Calculated properties

| formula | system | functional | remark | result |
|---|---|---|---|---|
| a-InGaZnO4 obtained at a quenching rate of 3 K ps⁻¹ | O atom (bonded to 2 Ga and 1 Zn at 1.83 to 1.99 Å), quenched sample no. 3, free of defects | LAK on r2SCAN geometries | such values missed their lab check; a learned potential made the glass | ¹⁷O quadrupolar coupling constant C_Q 3.54 MHz |
| amorphous InGaZnO_x (In/Ga/Zn molar ratio 2/1/2) | O atom (bonded to 2 In, 1 Ga and 1 Zn at 1.93 to 2.25 Å), quenched sample no. 1, free of defects | r²SCAN | such values missed their lab check; a learned potential made the glass | ¹⁷O quadrupolar coupling constant C_Q -1.35 MHz; quadrupolar asymmetry 0.29 |
| amorphous InGaZnO_x (In/Ga/Zn molar ratio 1/1/2) | O atom (bonded to 2 In and 1 Zn; to 2 In, 1 Ga and 1 Zn without the defect; 3.82 Å from the defect) at interstitial H (charge -1; as H on metal; nearest metals Zn at 1.5 Å, In at 2.0 Å, In at 3.3 Å, Zn at 3.6 Å and In at 3.7 Å) | HSE06 on r2SCAN geometries | such values missed their lab check; a learned potential made the glass; usually not the lowest form at this charge; includes a lasting rearrangement of the glass | ¹⁷O quadrupolar coupling constant C_Q 3.91 MHz |
| amorphous InGaZnO_x (In/Ga/Zn molar ratio 3/1/2) | O atom (bonded to 2 In, 1 Ga and 1 Zn; 3.50 Å from the defect) at interstitial H (charge -1; as a hydroxyl; nearest metals Zn at 2.3 Å, Ga at 2.4 Å, Zn at 2.7 Å, In at 2.8 Å and Ga at 2.8 Å) | r²SCAN | such values missed their lab check; a learned potential made the glass; it may ionize in a larger cell; metals trap two of the electrons, and in HSE06 such forms are almost never as stable as charge +1; includes a lasting rearrangement of the glass | ¹⁷O quadrupolar coupling constant C_Q -1.93 MHz; quadrupolar asymmetry 0.89 |